| formula | symmetry | system | theory | result | measured |
|---|---|---|---|---|---|
| anatase TiO$_2$ | I4$_1$/amd, #141 | - | DFT (PBE) | unit cell dimension a 3.806 Å; c-axis length 9.704 Å; crystal density 3.773 g/cm³; nearest-neighbor distance averaged over all atoms 1.949 Å; shortest interatomic distance d$_{min}$ 1.949 Å | a = 3.785, c = 9.514 Å (anatase), density 3.89 g/cm³ (anatase) |
| NaInSe$_2$ (11-20) | R-3m, #166 | 4.0 Å film | DFT-LDA | CBM depth below vacuum 3.65 eV | - |
| Sc$_2$S$_3$ (0 1 0) | C2/m, #12 | 21.9 Å film | DFT (PBEsol) | surface energy per unit area 0.59 J/m^2 | - |
| Pt3S2Se4 | C2/m | sheet, 2 layers | rev-vdW-DF2 | CBM depth below vacuum 4.89 eV | - |